rhombohedral ordered AlP0.75As0.25 (space group R3m); PET-OMAD-S+D3(BJ) (machine-learned potential); volume: 20.5 Å3/atom
orthorhombic Mo2 Nb1 S8 W1 (space group Imm2); optB88-vdW (remark: doubtful); DOS near EF (about ±0.4 eV): 0.236 states/eV per atom